Simulation summary

Cs₂K₂Mg₄SbAs₃ (I4mm), -1.5% biaxial strain in the (001) plane by PET-OMAD-S (machine-learned potential) -> V/N 29.5 Å3/atom
indium dibromide (InBr₂) (C2/m) by PBEsol+D4 -> V/N 33.6 Å3/atom
Rb₂PdSeS (C2/m) by PBE0 -> V/N 28.2 Å3/atom
CsZn₄BiAs₂ (P4/mmm) by r2SCAN meta-GGA -> V/N 25.4 Å3/atom